Computed values

Compound; Symmetry; Case; Functional; Lattice parameter a [angstrom]; b-axis lattice constant [angstrom]; Length of lattice vector c [angstrom]; Calculated density [g/cm³]; Mean nearest-neighbour distance [angstrom]; Minimum first-shell distance around Ba [angstrom]
BaNiPb2; Cmcm; -0.5% uniaxial strain along [100]; DFT-r2SCAN; 4.930; 18.93; 4.843; 8.969; 2.870; 3.613